wet-etch step in which H3PO4 in water breaks the Si-F bond of SiF3-F, 3 additional explicit water molecules, 1 M etchant, associative mechanism by r2SCAN-D4/SMD//B3LYP-D4 (remark: this method missed its lab check) -> Gibbs energy of the reactant complex relative to the separated reactants (25 °C) 26.2 kJ/mol, Gibbs energy of the first transition state relative to the separated reactants (Si-O forms and H transfer, 25 °C) 32.8 kJ/mol, Gibbs energy of the first intermediate relative to the separated reactants (adduct, 25 °C) -16.1 kJ/mol, Gibbs energy of the second transition state relative to the separated reactants (Si-O forms, 25 °C) 1.6 kJ/mol, Gibbs energy of the second intermediate relative to the separated reactants (adduct, 25 °C) -21.7 kJ/mol, Gibbs energy of the third transition state relative to the separated reactants (Si-F breaks and H transfer, 25 °C) 33.6 kJ/mol
Hf0.5Zr0.5O2 in the tetragonal P42/nmc structure with Ga replacing 6.25% of the cations, charge-balanced by vacancies on 1.56% of the O sites, lattice-matched to the polar phase's (001) plane under +1% biaxial strain, own minimum-energy orientation, cation disorder from a single Hf15Zr15Ga2O63 SQS by DFT-LDA (remark: not checked against measurements; the tetragonal cell is distorted, and is tetragonal only on average) -> shortest edge of the pseudocubic cell 4.989 Å, middle edge of the pseudocubic cell 5.035 Å, longest edge of the pseudocubic cell 5.237 Å
rutile SnO2 [P42/mnm], C_O, charge state +2, C1 symmetry by r²SCAN -> mean distance from C to 2 O neighbours (for the defect's C) 1.290 Å, net spin moment 0 μB
AlN [P63mc], ordered alloy with Si on 1 of 8 N sites, wurtzite structure, neutral Al8N7Si cell of symmetry P3m1, in shear on (10-10) along [-12-10], other stresses relaxed by HSE06 on r2SCAN geometries (remark: on a coarse k-mesh that may miss the band edges) -> band gap (from the highest filled to the lowest empty level, so zero if the guest adds carriers, at r2SCAN's highest stress) 0.00 eV
TaN [P-62m], oxygen trapped by the nitrogen vacancy, O uptake from H2O with H2 evolution, at a site bordered by 5 Ta, counting the cost of creating the vacancy by moving one N to its elemental phase by PBEsol on rescaled r2SCAN geometries (remark: not checked against measurements) -> solution energy (without zero-point energy) 2.15 eV, solution energy (with zero-point energy from r2SCAN) 1.94 eV
sigma-5 (210)[001] symmetric tilt grain boundary in fcc Cu with N impurity, one solute per 0.86 nm² of boundary area by r²SCAN (remark: not checked against measurements) -> free-surface segregation energy from an interstitial site in bulk Cu (negative if bound) (solute at its most stable site on either fracture surface) -1.21 eV
uncovered (111) face of rhodium, Br atom (bonded to 3 Rh of the surface) of adsorbed atomic Br, surface coverage 1.01 nm⁻² by r2SCAN+rVV10 -> shortest bond length Br-Rh (to the surface) 2.53 Å, longest bond length Br-Rh (to the surface) 2.54 Å, height above the adsorbate-free surface's top heavy atom 2.0 Å
amorphous InGaZnO4 of low density (5.53 g/cm³), In atom (with a share of the trapped electrons; neighbours O at 2.10, 2.15, 2.18, 2.47 and 2.50 Å; nearest metal Zn at 2.94 Å; 4.96 Å from the defect) at interstitial H (charge -1; as a hydroxyl; nearest metals Zn at 2.5 Å, Ga at 2.6 Å, In at 2.7 Å, Zn at 2.8 Å and Ga at 3.0 Å) by LAK ΔSCF on r2SCAN geometries (remark: not checked against measurements; a learned potential made the glass; the structure isn't a minimum in HSE06; metals trap two of the electrons, and in HSE06 such forms are almost never as stable as charge +1; includes a lasting rearrangement of the glass; without the cell's charged background, about 0.2 eV higher per unit of positive charge) -> core-level In 3d binding-energy shift (relative to its element's mean in the defect-free film) -0.03 eV